SiO₂ on strained Si₀.₇₅Ge₀.₂₅(110), lattice-matched in-plane to Si, Si dangling bond (backed by three Si, a centre of the Pb family) near the interface, 0.7 Å into the Si0.75Ge0.25 from interface 2, total charge 0, reaction: Si• + H2O → Si-OH + H
functional: r²SCAN
remark: one path at one site in one model; the bonds that change differ from those named; the released atom ends up bonded, not free; the products have a lower arrangement; not checked against measurements
energy change from the isolated neutral dangling bond and gaseous H₂O to the final state: 0.41 eV